DFT results

With r²SCAN, we obtain for the Au_Nb defect in Heusler NbRu2Al (1 out of 8) a density of states within about 0.4 eV of the Fermi level of 0.257 states/eV per atom.

Calculations on the Cl_C defect (site 3 of 4) in HfTa5C6 (space group P4/mmm, tetragonal) (1 out of 24) with r²SCAN yield a density of states within about 0.4 eV of the Fermi level of 0.281 states/eV per atom.

With r²SCAN, we obtain for Cu2PdGeSe4 (space group I-42m, tetragonal) a density of states within about 0.4 eV of the Fermi level of 0.557 states/eV per atom.

With HSE, we obtain for W2Ag2CuAl3 (space group P4mm) a density of states within about 0.4 eV of the Fermi level of 0.408 states/eV per atom.